Computed values

Compound	Symmetry	System	Theory	γ_surf [J/m2]
C6O10N10F2	P21/c, no. 14	(10-3) slab	r2SCAN+rVV10	0.1